According to the study of adsorption in BEEF-vdW (on RPBE's structures), InMo₃Se₃ (101̄0) [#176] (slab: large) has a spread of the adsorption energy of C over BEEF-vdW's ensemble of 0.32 eV.
At the the study of adsorption in BEEF-vdW (on RPBE's structures) level, TmRhZn (2 1 0) [#62] shows a spread of the adsorption energy of C over BEEF-vdW's ensemble of 0.25 eV, a spread of the adsorption energy of CH3 over BEEF-vdW's ensemble of 0.12 eV and a spread of the adsorption energy of C less that of CH3 over BEEF-vdW's ensemble of 0.24 eV.
According to the study of adsorption in BEEF-vdW (on RPBE's structures), LiPd₆Pb (1 1 1) [#225] (slab: large) has a spread of the adsorption energy of C over BEEF-vdW's ensemble of 0.41 eV, a spread of the adsorption energy of CH3 over BEEF-vdW's ensemble of 0.19 eV and a spread of the adsorption energy of C less that of CH3 over BEEF-vdW's ensemble of 0.39 eV.
At the the study of adsorption in BEEF-vdW (on RPBE's structures) level, HfPtSi (2 1 0) [#62] (slab: large) shows a spread of the adsorption energy of C over BEEF-vdW's ensemble of 0.22 eV, a spread of the adsorption energy of O over BEEF-vdW's ensemble of 0.27 eV and a spread of the adsorption energy of C less that of O over BEEF-vdW's ensemble of 0.31 eV.